Simulation summary

amorphous InGaZnO_x (In/Ga/Zn molar ratio 4/2/3), In atom (with a share of the trapped electrons; neighbours O at 2.08, 2.13 and 2.17 Å; nearest metal In at 2.84 Å; 1.72 Å from the defect) at an O vacancy (charge 0; the missing O was bonded to 2 In and 2 Zn; nearest metals In at 1.7 Å, In at 2.2 Å, Zn at 2.2 Å, Zn at 2.6 Å and In at 3.4 Å) by HSE06 on r²SCAN geometries (remark: such values missed their lab check, which had only other elements; a learned potential made the glass) -> ¹¹⁵In quadrupolar coupling constant C_Q -223 MHz, EFG asymmetry parameter η 0.53
amorphous InGaZnO_x (In/Ga/Zn molar ratio 2/1/2), In atom (bonded to 5 O; 3.57 Å from the defect) at an O vacancy holding one H (charge +1; as H on metal; the missing O was bonded to 3 In and 1 Ga; nearest metals Ga at 1.9 Å, In at 2.2 Å, In at 2.4 Å, In at 2.5 Å and Ga at 3.4 Å) by r²SCAN (remark: such values missed their lab check, which had only other elements; a learned potential made the glass) -> ¹¹⁵In quadrupolar coupling constant C_Q -183 MHz, EFG asymmetry parameter η 0.74
amorphous form of InGaZnO4, In atom (bonded to 5 O; 3.68 Å from the defect) at an O vacancy holding one H (charge -1; as H on metal; the missing O was bonded to 3 In and 1 Ga; nearest metals In at 1.6 Å, In at 1.8 Å, In at 2.2 Å, Zn at 3.5 Å and Ga at 3.6 Å) by r²SCAN (remark: such values missed their lab check, which had only other elements; a learned potential made the glass; metals trap two of the electrons, and in HSE06 such forms are almost never as stable as charge +1) -> ¹¹⁵In quadrupolar coupling constant C_Q -122 MHz, EFG asymmetry parameter η 0.68
amorphous In-Ga-Zn oxide (In:Ga:Zn = 2:1:1), In atom (with a share of the trapped electrons; neighbours O at 2.10, 2.19, 2.20 and 2.24 Å; nearest metal In at 2.99 Å; 2.86 Å from the defect) at interstitial H (charge -1; as a hydroxyl; nearest metals Ga at 2.3 Å, Zn at 2.5 Å, In at 2.7 Å, In at 2.8 Å and Zn at 2.8 Å) by LAK on r²SCAN geometries (remark: such values missed their lab check, which had only other elements; a learned potential made the glass; it may ionize in a larger cell; metals trap two of the electrons, and in HSE06 such forms are almost never as stable as charge +1; includes a lasting rearrangement of the glass) -> ¹¹⁵In quadrupolar coupling constant C_Q 138 MHz, EFG asymmetry parameter η 0.54
amorphous InGaZnO_x (In/Ga/Zn molar ratio 4/1/1), In atom (bonded to 5 O; to 6 O without the defect; 2.65 Å from the defect) at an O vacancy (charge +2; the missing O was bonded to 3 In and 1 Zn; nearest metals In at 2.4 Å, In at 2.6 Å, Zn at 2.6 Å, In at 2.7 Å and In at 3.3 Å) by HSE06 on r²SCAN geometries (remark: such values missed their lab check, which had only other elements; a learned potential made the glass) -> ¹¹⁵In quadrupolar coupling constant C_Q 238 MHz
amorphous InGaZnO_x (In/Ga/Zn molar ratio 10/1/1), In atom (bonded to 6 O; 3.89 Å from the defect) at an O vacancy holding two H (charge 0; as two H on metals; the missing O was bonded to 3 In; nearest metals In at 1.7 Å, In at 2.3 Å, In at 2.3 Å, In at 3.1 Å and In at 3.6 Å) by LAK on r²SCAN geometries (remark: such values missed their lab check, which had only other elements; a learned potential made the glass) -> ¹¹⁵In quadrupolar coupling constant C_Q 201 MHz
amorphous InGaZnO_x (In/Ga/Zn molar ratio 1/1/2), In atom (with a share of the trapped electrons; neighbours O at 2.12, 2.20, 2.35, 2.39 and 2.44 Å; nearest metal In at 2.74 Å; 2.7 Å from the defect) at interstitial H (charge -1; as a hydroxyl; nearest metals Ga at 2.4 Å, In at 2.7 Å, In at 2.8 Å, Zn at 3.0 Å and In at 3.0 Å) by LAK on r²SCAN geometries (remark: such values missed their lab check, which had only other elements; a learned potential made the glass; it may ionize in a larger cell; metals trap two of the electrons, and in HSE06 such forms are almost never as stable as charge +1; includes a lasting rearrangement of the glass) -> ¹¹⁵In quadrupolar coupling constant C_Q -324 MHz, EFG asymmetry parameter η 0.65
amorphous indium zinc oxide with an atomic In:Zn ratio of 2:1, In atom (bonded to 5 O; to 6 O without the defect; 3.93 Å from the defect) at an O vacancy holding two H (charge 0; as two H on metals; the missing O was bonded to 4 In; nearest metals In at 2.1 Å, In at 2.2 Å, In at 2.7 Å, In at 3.0 Å and In at 3.5 Å) by HSE06 on r²SCAN geometries (remark: such values missed their lab check, which had only other elements; a learned potential made the glass; the structure isn't a minimum in HSE06) -> ¹¹⁵In quadrupolar coupling constant C_Q 200 MHz
amorphous InGaZnO_x (In/Ga/Zn molar ratio 2/1/3), In atom (bonded to 5 O; 3.25 Å from the defect) at an O vacancy holding one H (charge +1; as H on metal; the missing O was bonded to 1 In, 2 Ga and 1 Zn; nearest metals Ga at 1.8 Å, Zn at 2.0 Å, Ga at 2.3 Å, In at 2.6 Å and In at 3.3 Å) by r²SCAN (remark: such values missed their lab check, which had only other elements; a learned potential made the glass) -> ¹¹⁵In quadrupolar coupling constant C_Q -195 MHz, EFG asymmetry parameter η 0.59
amorphous indium gallium oxide with an atomic In:Ga ratio of 1:1, In atom (bonded to 5 O; to 6 O without the defect; 3.55 Å from the defect) at interstitial H (charge -1; as H on metal; nearest metals In at 1.8 Å, Ga at 2.7 Å, In at 2.8 Å, Ga at 2.9 Å and Ga at 3.1 Å) by r²SCAN (remark: such values missed their lab check, which had only other elements; a learned potential made the glass; usually not the lowest form at this charge) -> ¹¹⁵In quadrupolar coupling constant C_Q -319 MHz, EFG asymmetry parameter η 0.81
amorphous In-Ga-Zn oxide (In:Ga:Zn = 1:1:4), In atom (bonded to 5 O; to 6 O without the defect; 3.83 Å from the defect) at an O vacancy holding two H (charge 0; as two H on metals; the missing O was bonded to 1 Ga and 2 Zn; nearest metals Zn at 1.8 Å, Zn at 1.9 Å, Ga at 2.4 Å, Zn at 3.3 Å and Ga at 3.3 Å) by LAK on r²SCAN geometries (remark: such values missed their lab check, which had only other elements; a learned potential made the glass; the sign means little, as η is near 1) -> ¹¹⁵In quadrupolar coupling constant C_Q 225 MHz
amorphous In-Ga-Zn oxide (In:Ga:Zn = 3:1:2), In atom (bonded to 6 O at 2.08 to 2.60 Å), defect-free, quenched sample 4 by HSE06 on r²SCAN geometries (remark: such values missed their lab check, which had only other elements; a learned potential made the glass) -> ¹¹⁵In quadrupolar coupling constant C_Q 225 MHz
amorphous indium zinc oxide with an atomic In:Zn ratio of 1:3, In atom (bonded to 6 O; 3.89 Å from the defect) at an O vacancy (charge 0; the missing O was bonded to 2 In and 2 Zn; nearest metals Zn at 1.6 Å, In at 2.0 Å, Zn at 2.2 Å, In at 2.6 Å and Zn at 2.7 Å) by r²SCAN (remark: such values missed their lab check, which had only other elements; a learned potential made the glass; it may ionize in a larger cell) -> ¹¹⁵In quadrupolar coupling constant C_Q 102 MHz, EFG asymmetry parameter η 0.47
amorphous form of In2O3, In atom (bonded to 5 O; 3.23 Å from the defect) at interstitial H (charge +1; as a hydroxyl; nearest metals In at 2.9 Å, In at 2.9 Å, In at 2.9 Å, In at 3.1 Å and In at 3.1 Å) by LAK on r²SCAN geometries (remark: such values missed their lab check, which had only other elements; a learned potential made the glass) -> ¹¹⁵In quadrupolar coupling constant C_Q -115 MHz
amorphous InGaZnO_x (In/Ga/Zn molar ratio 5/1/6), In atom (bonded to 5 O; 3.25 Å from the defect) at an O vacancy holding one H (charge +1; as H on metal; the missing O was bonded to 2 In and 2 Zn; nearest metals Zn at 1.9 Å, In at 2.0 Å, In at 2.2 Å, Zn at 2.4 Å and Zn at 3.0 Å) by HSE06 on r²SCAN geometries (remark: such values missed their lab check, which had only other elements; a learned potential made the glass) -> ¹¹⁵In quadrupolar coupling constant C_Q -161 MHz
amorphous InGaZnO_x (In/Ga/Zn molar ratio 2/3/1), In atom (bonded to 5 O; 3.86 Å from the defect) at an O vacancy (charge +2; the missing O was bonded to 2 In, 1 Ga and 1 Zn; nearest metals Ga at 1.7 Å, Zn at 2.1 Å, In at 2.4 Å, In at 2.5 Å and In at 3.5 Å) by LAK on r²SCAN geometries (remark: such values missed their lab check, which had only other elements; a learned potential made the glass; includes a lasting rearrangement of the glass) -> ¹¹⁵In quadrupolar coupling constant C_Q 315 MHz
amorphous In-Ga-Zn oxide (In:Ga:Zn = 3:1:1), In atom (bonded to 5 O at 2.09 to 2.36 Å), defect-free, quenched sample 4 by LAK on r²SCAN geometries (remark: such values missed their lab check, which had only other elements; a learned potential made the glass) -> ¹¹⁵In quadrupolar coupling constant C_Q 122 MHz
amorphous InGaZnO_x (In/Ga/Zn molar ratio 2/2/1), In atom (bonded to 5 O; to 6 O without the defect; 3.58 Å from the defect) at interstitial H (charge -1; as H on metal; nearest metals Zn at 1.6 Å, In at 2.3 Å, In at 2.6 Å, Ga at 3.4 Å and In at 3.6 Å) by r²SCAN (remark: such values missed their lab check, which had only other elements; a learned potential made the glass; usually not the lowest form at this charge) -> ¹¹⁵In quadrupolar coupling constant C_Q 321 MHz, EFG asymmetry parameter η 0.55
amorphous In-Ga-Zn oxide (In:Ga:Zn = 1:3:6), In atom (bonded to 5 O; 3.63 Å from the defect) at interstitial H (charge +1; as a hydroxyl; nearest metals Ga at 2.4 Å, Zn at 2.6 Å, Zn at 2.7 Å, Zn at 2.8 Å and Ga at 3.2 Å) by r²SCAN (remark: such values missed their lab check, which had only other elements; a learned potential made the glass) -> ¹¹⁵In quadrupolar coupling constant C_Q 227 MHz, EFG asymmetry parameter η 0.30
amorphous In-Ga oxide (In:Ga = 2:1), In atom (bonded to 6 O; 2.57 Å from the defect) at interstitial H (charge -1; as H on metal; nearest metals In at 1.8 Å, In at 2.2 Å, Ga at 2.3 Å, In at 2.6 Å and Ga at 3.5 Å) by r²SCAN (remark: such values missed their lab check, which had only other elements; a learned potential made the glass; usually not the lowest form at this charge) -> ¹¹⁵In quadrupolar coupling constant C_Q -318 MHz, EFG asymmetry parameter η 0.12
amorphous In-Zn oxide (In:Zn = 5:1), In atom (neighbours O at 2.06, 2.07, 2.13 and 2.16 Å; H at 1.83 Å; nearest metal Zn at 3.04 Å; 1.83 Å from the defect) at an O vacancy holding two H (charge 0; as two H on metals; the missing O was bonded to 3 In; nearest metals In at 2.0 Å, In at 2.1 Å, In at 2.3 Å, In at 2.8 Å and In at 3.3 Å) by r²SCAN (remark: such values missed their lab check, which had only other elements; a learned potential made the glass) -> ¹¹⁵In quadrupolar coupling constant C_Q 291 MHz, EFG asymmetry parameter η 0.70
amorphous indium gallium oxide with an atomic In:Ga ratio of 1:2, In atom (bonded to 5 O; 3.02 Å from the defect) at interstitial H (charge -1; as H on metal; nearest metals In at 1.8 Å, In at 2.0 Å, Ga at 2.8 Å, In at 3.0 Å and In at 3.6 Å) by LAK on r²SCAN geometries (remark: such values missed their lab check, which had only other elements; a learned potential made the glass; usually not the lowest form at this charge; includes a lasting rearrangement of the glass) -> ¹¹⁵In quadrupolar coupling constant C_Q 157 MHz
amorphous indium gallium oxide with an atomic In:Ga ratio of 3:1, In atom (bonded to 5 O; 2.69 Å from the defect) at interstitial H (charge -1; as a hydroxyl; nearest metals In at 2.7 Å, In at 2.7 Å, In at 2.7 Å, Ga at 2.8 Å and In at 3.2 Å) by r²SCAN (remark: such values missed their lab check, which had only other elements; a learned potential made the glass; metals trap two of the electrons, and in HSE06 such forms are almost never as stable as charge +1; includes a lasting rearrangement of the glass) -> ¹¹⁵In quadrupolar coupling constant C_Q 224 MHz, EFG asymmetry parameter η 0.51
amorphous In-Zn oxide (In:Zn = 1:2), In atom (bonded to 5 O; 2.93 Å from the defect) at interstitial H (charge +1; as a hydroxyl; nearest metals Zn at 2.3 Å, In at 2.6 Å, In at 2.8 Å, In at 2.9 Å and Zn at 3.2 Å) by LAK on r²SCAN geometries (remark: such values missed their lab check, which had only other elements; a learned potential made the glass) -> ¹¹⁵In quadrupolar coupling constant C_Q -81 MHz